Simulation summary

Y<sub>2</sub>Cl<sub>3</sub> (C2/m) by r2SCAN+rVV10 -> elastic constant C<sub>11</sub> 57.8 GPa, elastic constant C<sub>12</sub> 17.6 GPa, elastic constant C<sub>13</sub> 20.1 GPa, elastic constant C<sub>22</sub> 78.5 GPa, elastic constant C<sub>23</sub> 26.6 GPa, elastic constant C<sub>33</sub> 79.9 GPa
PtGe (P6<sub>3</sub>/mmc) by r2SCAN -> Pt 5d partial density of states at the Fermi level per eV per Pt atom 0.29, Ge 4s partial density of states at the Fermi level per eV per Ge atom 0.096, Ge 4p partial density of states at the Fermi level per eV per Ge atom 0.37
CsTcO<sub>4</sub> (Pnma) by r2SCAN shifted to the HSE06 gap -> n (E ∥ a, λ = 589 nm) 1.91, refractive index along the b axis at 589 nm 1.92, n<sub>c</sub>(589 nm) 1.92
Sr6Mn3RuO14 (Amm2), 99Ru Mössbauer spectrum by r2SCAN -> Ru Mössbauer isomer shift with respect to ruthenium metal 0.02 mm/s, Ru quadrupole coupling constant -0.16 mm/s, zz component of the Ru electric-field-gradient tensor in its principal axis system -2.09 ×10²¹ V/m², η<sub>Q</sub>(Ru) 0.04